Computed values

At the TM level, the (110) face of Mg4La2AuAg [Amm2] (t_film = 6.0 Å) (remark: doubtful: it includes the strain energy of another functional's geometry) shows a γ_surf of 1.2 J/m².

At the r2SCAN level, the (10-11) surface of Rh4Co [R-3m] (9.2 Å film) (remark: doubtful) shows a γ_surf of 2.5 J/m².

According to HSE06, the (110) face of Fe4Pt5Ni [P4/mmm] (t_film = 7.6 Å) (remark: doubtful: it includes the strain energy of another functional's geometry) has a γ_surf of 2.0 J/m².

At the HSE06 level, the (100) face of Ti2Pt2In [P4/mbm] (t_film = 3.7 Å) (remark: doubtful: it includes the strain energy of another functional's geometry) shows a γ_surf of 1.9 J/m².

At the r2SCAN level, the (100) face of SrPt2GaAl [I-4m2] (t_film = 6.3 Å) shows a γ_surf of 1.1 J/m².

At the HSE06 level, the (010) face of TlNi3O6 [C2/m] (t_film = 8.4 Å) (remark: doubtful: it includes the strain energy of another functional's geometry) shows a γ_surf of 0.5 J/m².

At the PET-MAD-S 1.6 (machine-learned potential) level, the (010) face of CaMg2Rh [Pnma] (t_film = 3.9 Å) (remark: doubtful) shows a γ_surf of 0.9 J/m².

At the PET-OMat-S (machine-learned potential) level, the (110) face of RuPdGa2 [Fm-3m] (t_film = 4.3 Å) shows a γ_surf of 1.1 J/m².

At the LDA level, the (110) face of Hf2MoPd [Fm-3m] (t_film = 4.6 Å) (remark: doubtful: it includes the strain energy of another functional's geometry) shows a γ_surf of 2.2 J/m².

According to SevenNet-l3i5 (machine-learned potential), the (0001) face of Zn4Al3 [P63/m] (t_film = 4.6 Å) has a γ_surf of 0.5 J/m².

At the HSE06 level, the (10-10) surface of La3AgAl3Ge2 [P-62m] (12.6 Å film) (remark: doubtful: it includes the strain energy of another functional's geometry) shows a γ_surf of 0.9 J/m².

At the BEEF-vdW level, the (11-20) surface of TiTaCN [R3m] (6.1 Å film) (remark: doubtful: it includes the strain energy of another functional's geometry) shows a γ_surf of 3.0 J/m².

According to r2SCAN+SOC, the (10-10) face of CaPtSn [P-62m] (t_film = 12.7 Å) (remark: doubtful: it includes the strain energy of another functional's geometry) has a γ_surf of 1.0 J/m².

According to r2SCAN+rVV10, the (100) face of Y2NBi [P4/nmm] (t_film = 9.0 Å) has a γ_surf of 1.2 J/m².

According to LDA, the (001) surface of CoSe2 [Fd-3m] (4.8 Å film) (remark: doubtful: it includes the strain energy of another functional's geometry) has a γ_surf of 0.5 J/m².

At the r2SCAN level, the (10-10) face of CsVI3 [P63/mmc] (t_film = 6.9 Å) (remark: not the ground state) shows a γ_surf of 0.1 J/m².

According to PBEsol, the (10-10) face of Al3As2Sb [P63mc] (t_film = 10.7 Å) has a γ_surf of 0.6 J/m².

At the r2SCAN level, the (11-20) face of chromium diboride [R-3m] (t_film = 5.8 Å) (remark: doubtful: it includes the strain energy of another functional's geometry) shows a γ_surf of 3.2 J/m².

At the r2SCAN+rVV10 level, the (001) surface of WRu2 [I41/amd] (11.7 Å film) (remark: doubtful: it includes the strain energy of another functional's geometry) shows a γ_surf of 3.8 J/m².

At the r2SCAN+rVV10 level, the (110) face of InGaSb2 [I-42d] (t_film = 11.2 Å) (remark: doubtful: it includes the strain energy of another functional's geometry) shows a γ_surf of 0.6 J/m².

At the HSE06 level, the (100) face of Pt2Ni2Cu5Al [C2] (t_film = 4.2 Å) (remark: doubtful: it includes the strain energy of another functional's geometry) shows a γ_surf of 1.5 J/m².

Experimentally, Ta (Im-3m) has a mean surface energy of 2.5 J/m² (at the melting point). According to WC, the (001) face of alpha-tantalum metal (t_film = 4.9 Å) (remark: doubtful: it includes the strain energy of another functional's geometry) has a γ_surf of 2.7 J/m².

According to LDA, the (110) face of TiIrCoAl [P4mm] (t_film = 10.6 Å) (remark: doubtful: it includes the strain energy of another functional's geometry) has a γ_surf of 2.2 J/m².

According to r2SCAN, the (101) face of silver tetrabromomercurate [I-42m] (t_film = 5.4 Å) has a γ_surf of 0.1 J/m².

At the SevenNet-l3i5 (machine-learned potential) level, the (11-20) surface of LaMnSbO6 [P312] (7.7 Å film) shows a γ_surf of 1.1 J/m².

According to EAM (force field), the (100) face of Co2Ag2Cu3 [C2/m] (t_film = 8.5 Å) has a γ_surf of 1.6 J/m².

At the r2SCAN level, the (100) face of Ti2Pd2In [P4/mbm] (t_film = 11.0 Å) shows a γ_surf of 1.9 J/m².

According to SOGGA, the (100) face of TiRuO3 [P21/m] (t_film = 10.4 Å) (remark: doubtful: it includes the strain energy of another functional's geometry) has a γ_surf of 1.3 J/m².

According to PBEsol, the (110) face of Hf3Mn2Ir [P4/mmm] (t_film = 8.9 Å) has a γ_surf of 2.3 J/m².

According to HSE06, the (100) face of Au2AgIn2 [Pmmn] (t_film = 9.2 Å) (remark: doubtful: it includes the strain energy of another functional's geometry) has a γ_surf of 0.7 J/m².

At the PBEsol level, the (11-20) surface of CuHfNS [R-3m] (5.4 Å film) shows a γ_surf of 1.3 J/m².

According to HSEsol, the (101) face of Ta2VMo3 [P4/mmm] (t_film = 9.0 Å) (remark: doubtful: it includes the strain energy of another functional's geometry) has a γ_surf of 3.5 J/m².